Crystal	Symmetry	Case	Method	Remark	Result
MgNSbSi	No. 156	-	TASK	-	harmonic mean of the directional hole effective masses 0.228 m0
stannite copper zinc tin sulphide	-	-	SCAN	doubtful: it includes the strain energy of another functional's geometry	E − E(I-4) 2.82 meV per atom
ScNbO4	P-4m2	on the lattice of YNbO4	LDA	doubtful	mean nearest-neighbor separation 2.015 Å
NbMoS4	P-3m1	+0.8% biaxial strain in the (0001) plane	PBE+D3(BJ)	-	ΔE vs. the undeformed cell 1.636 meV per atom; avg. in-plane stress (+ = tension) 2.029 GPa
LaHfNO2	Pmma	at 3 GPa	r2SCAN	-	electron effective mass 0.55 m0
GdYPt2Sb2	R3m	-	PET-OMat-S (machine-learned potential)	-	wavenumber of the lowest-lying optical phonon at the Brillouin zone centre (negative if imaginary) 60.70 cm-1
ordered CdS0.75Se0.25	No. 156	-1.5% biaxial strain in the (0001) plane	PBE	-	harmonic mean of the directional hole effective masses 0.312 m0; ΔE vs. the undeformed cell 3.773 meV per atom; avg. in-plane stress (+ = tension) -1.334 GPa
red copper oxide	No. 224	+2.4% biaxial strain in the (111) plane, other dimensions held	PBEsol	doubtful	ΔE vs. the undeformed cell 8.866 meV per atom
In2PSbSr	No. 186	-	MACE-MPA-0 (machine-learned potential)	without LO-TO splitting	highest-frequency Γ mode without LO–TO splitting 201 cm-1
sodium metaniobate	No. 161	-	PBEsol	-	E − E(Pm-3m) -22.73 meV per atom
ordered Mg0.5Hg0.5S	No. 160	+1.5% biaxial strain in the (0001) plane	r2SCAN	-	cell length a 4.169 Å; lattice parameter c 19.69 Å; crystal density 4.858 g/cm³; mean nearest-neighbor separation 2.490 Å; smallest first-neighbour distance of mercury 2.565 Å; maximum first-shell bond length around mercury 2.577 Å
B3 zinc monoxide	-	+1.6% uniaxial strain along [111], other dimensions held	PBE	-	mean nearest-neighbor separation 2.010 Å; smallest first-neighbour distance of zinc 2.010 Å; maximum first-shell bond length around zinc 2.014 Å
Ge2Sc2Se5	No. 164	-	r²SCAN+rVV10	-	harmonic mean of the directional hole effective masses 0.461 m0
O7Sb2Sn2	No. 227	-	B3LYP	-	calculated band gap 3.62 eV
cubic disilver oxide	-	-	PET-MAD-S 1.6 (machine-learned potential)	-	wavenumber of the lowest-lying optical phonon at the Brillouin zone centre (negative if imaginary) 41.95 cm-1
CrN5W4	No. 87	at 3 GPa	r2SCAN	-	mean density of states in a window of roughly ±0.2 eV centred on E_F 0.237 states/eV per atom; maximum local spin moment 2.947 Bohr magnetons